{"compound": "YScVN3", "space_group": "P3m1", "method": "DFT-r2SCAN", "density [g/cm³]": 5.48, "energy above competing phases [meV/atom]": 136, "cohesive energy [eV/atom]": 6.23, "states at Fermi level [per eV per atom]": 0.07}